Calculated properties

| Formula | System | Method | Remark | Result |
|---|---|---|---|---|
| a free-standing (010) film of 4 cation layers cut from polar orthorhombic (Pca21) HfO2 | polar axis c, with 2 H2O taken up on each face per 26 Å² cell | r2SCAN+rVV10 | not checked against measurements | surface relaxation of the metal-layer spacing d_1,2 compared with the bulk crystal (first layer outermost, mean of both surfaces) -1.3 %; surface relaxation of the metal-layer spacing d_2,3 compared with the bulk crystal (first layer outermost, mean of both surfaces) -0.1 % |
| freestanding (0001)-oriented film of wurtzite AlN (P63mc, 6 cation layers thick) | 2×2 cell, with 1 × (N³⁻ added on the positive face and N³⁻ taken off on the negative face) per 33 Å² cell | r2SCAN+rVV10 | not checked against measurements | cation layer 1–2 spacing change vs. bulk (layer 1 at the positive polar face) -0.2 %; cation layer 2–3 spacing change vs. bulk (layer 1 at the positive polar face) 0.0 %; cation layer 3–4 spacing change vs. bulk (layer 1 at the positive polar face) -0.1 %; cation layer 4–5 spacing change vs. bulk (layer 1 at the positive polar face) 0.0 %; cation layer 5–6 spacing change vs. bulk (layer 1 at the positive polar face) -1.1 % |
| m-ZrO2 (110) slab in vacuum (P21/c, 8 cation layers) | with 3 × (O added as a peroxide) on each face per 39 Å² cell | r2SCAN+rVV10 | not checked against measurements | surface relaxation of the metal-layer spacing d_1,2 compared with the bulk crystal (first layer outermost, mean of both surfaces) -8.2 %; surface relaxation of the metal-layer spacing d_2,3 compared with the bulk crystal (first layer outermost, mean of both surfaces) 2.7 %; surface relaxation of the metal-layer spacing d_3,4 compared with the bulk crystal (first layer outermost, mean of both surfaces) -0.7 %; surface relaxation of the metal-layer spacing d_4,5 compared with the bulk crystal (first layer outermost, mean of both surfaces) 0.5 % |
| unsupported (101) nanosheet comprising 4 cationic layers of orthorhombic Pca21-Hf0.5Zr0.5O2 | polar axis c, Hf and Zr in alternate planes, with 1 × (OH⁻ added on the positive face and H⁺ added on the negative face) per 37 Å² cell | r2SCAN+rVV10 | not checked against measurements | cation layer 1–2 spacing change vs. bulk (layer 1 at the positive polar face) -12.2 %; cation layer 2–3 spacing change vs. bulk (layer 1 at the positive polar face) 8.7 %; cation layer 3–4 spacing change vs. bulk (layer 1 at the positive polar face) -14.0 % |
| free-standing (10-11) film of 8 cation layers cut from hexagonal (P-3m1) La2O3 | indexed on a 3.9 × 3.9 × 6.1 Å cell, bare | r2SCAN+rVV10 | this method missed its lab check | surface relaxation of the metal-layer spacing d_1,2 compared with the bulk crystal (first layer outermost, mean of both surfaces) 1.1 %; surface relaxation of the metal-layer spacing d_2,3 compared with the bulk crystal (first layer outermost, mean of both surfaces) -1.3 %; surface relaxation of the metal-layer spacing d_3,4 compared with the bulk crystal (first layer outermost, mean of both surfaces) -0.8 %; surface relaxation of the metal-layer spacing d_4,5 compared with the bulk crystal (first layer outermost, mean of both surfaces) 0.6 % |
| freestanding (0001)-oriented film of wurtzite GaN (P63mc, 2 cation layers thick) | 2×2 cell, with 1 × (N³⁻ added on the positive face and N³⁻ taken off on the negative face) per 35 Å² cell, faces named by its polarization as cut | r2SCAN+rVV10 | not checked against measurements; the film left that phase as it relaxed, and what it became depends on the search; the phase may yet survive in DFT | cation layer 1–2 spacing change vs. bulk (layer 1 at the positive polar face) 2.4 % |
| (001) slab in vacuum with 6 cation layers cleaved from bulk θ-Al2O3 (space group C2/m) | indexed on a 11.8 × 2.9 × 5.6 Å cell, at -2% biaxial strain, bare | r2SCAN+rVV10 | this method missed its lab check | surface relaxation of the metal-layer spacing d_1,2 compared with the bulk crystal (first layer outermost, mean of both surfaces) 2.9 %; surface relaxation of the metal-layer spacing d_2,3 compared with the bulk crystal (first layer outermost, mean of both surfaces) -0.1 %; surface relaxation of the metal-layer spacing d_3,4 compared with the bulk crystal (first layer outermost, mean of both surfaces) 0.0 % |
| free-standing rutile (P42/mnm) TiO2(100) slab with 8 cation layers | bare | r2SCAN+rVV10 | this method missed its lab check | surface relaxation of the metal-layer spacing d_1,2 compared with the bulk crystal (first layer outermost, mean of both surfaces) -2.3 %; surface relaxation of the metal-layer spacing d_2,3 compared with the bulk crystal (first layer outermost, mean of both surfaces) 1.9 %; surface relaxation of the metal-layer spacing d_3,4 compared with the bulk crystal (first layer outermost, mean of both surfaces) -0.8 %; surface relaxation of the metal-layer spacing d_4,5 compared with the bulk crystal (first layer outermost, mean of both surfaces) 1.0 % |
| freestanding Ga2O3 membrane with (100) faces and 6 cation layers, taken from the β polymorph (C2/m) | indexed on a 12.2 × 3.0 × 5.8 Å cell, 2×1 cell, with 2 × (O replaced by NH) on each face per 35 Å² cell | r2SCAN+rVV10 | not checked against measurements | surface relaxation of the metal-layer spacing d_1,2 compared with the bulk crystal (first layer outermost, mean of both surfaces) 0.2 %; surface relaxation of the metal-layer spacing d_2,3 compared with the bulk crystal (first layer outermost, mean of both surfaces) -0.8 %; surface relaxation of the metal-layer spacing d_3,4 compared with the bulk crystal (first layer outermost, mean of both surfaces) 0.0 % |
| freestanding (11-20)-oriented film of wurtzite ZnO (P63mc, 10 cation layers thick) | bare | r2SCAN+rVV10 | this method missed its lab check | surface relaxation of the metal-layer spacing d_1,2 compared with the bulk crystal (first layer outermost, mean of both surfaces) -17.2 %; surface relaxation of the metal-layer spacing d_2,3 compared with the bulk crystal (first layer outermost, mean of both surfaces) 4.6 %; surface relaxation of the metal-layer spacing d_3,4 compared with the bulk crystal (first layer outermost, mean of both surfaces) -1.9 %; surface relaxation of the metal-layer spacing d_4,5 compared with the bulk crystal (first layer outermost, mean of both surfaces) 1.1 %; surface relaxation of the metal-layer spacing d_5,6 compared with the bulk crystal (first layer outermost, mean of both surfaces) -0.8 % |
| a free-standing (101) film of 6 cation layers cut from rutile (P42/mnm) SnO2 | with 1 NH3 taken up on each face per 27 Å² cell | r2SCAN+rVV10 | not checked against measurements | surface relaxation of the metal-layer spacing d_1,2 compared with the bulk crystal (first layer outermost, mean of both surfaces) -1.5 %; surface relaxation of the metal-layer spacing d_2,3 compared with the bulk crystal (first layer outermost, mean of both surfaces) 0.5 %; surface relaxation of the metal-layer spacing d_3,4 compared with the bulk crystal (first layer outermost, mean of both surfaces) -0.2 % |